Calculated properties

Zr₂VC(112̄0) in P6₃/mmc, thickness t = 8.0 Å | DFT (r2SCAN) (remark: doubtful) | vacuum work function: 3.07 eV
HfAuAl in P-62m, (10-10) surface, 17.5 Å film | DFT-PBEsol | vacuum work function: 4.04 eV
Au₃In₄Sb₂(010) in Immm, thickness t = 7.0 Å | mBEEF (remark: doubtful: the cell's symmetry or starting geometry may have kept it from a lower structure) | vacuum work function: 4.45 eV
V4Fe5Al in P4/mmm, (110) surface, 8.0 Å film | DFT-PBEsol | vacuum work function: 4.75 eV
Co₄PdNi(010) in Amm2, thickness t = 3.8 Å | hybrid DFT (HSE06) | vacuum work function: 4.45 eV
Y₄ScSb₅, (100) thin film, approx. thickness: 14 Å, orientation: {310} (parent cubic basis), substitution: Lu for outermost Y | N12 | vacuum work function: 3.91 eV
Zr₂Co₂Al(100) in Immm, thickness t = 8.0 Å | DFT (LDA) | vacuum work function: 4.46 eV
Zr₂PtPdGa₂(112̄0) in P6̄m2, thickness t = 4.5 Å | r2SCAN+SOC | vacuum work function: 4.45 eV
Sc5Si3 in I4/mcm, (101) surface, 11.9 Å film | optPBE-vdW | vacuum work function: 3.60 eV
Pb₅SnTe₆(010) in C2/m, thickness t = 6.8 Å | WC | vacuum work function: 4.08 eV
NiAgBi₂(112̄0) in P3̄m1, thickness t = 12.9 Å | DFT (r2SCAN) | vacuum work function: 4.38 eV
MnPdNiGa(100) in I4̄m2, thickness t = 7.6 Å | MGGAC | vacuum work function: 4.48 eV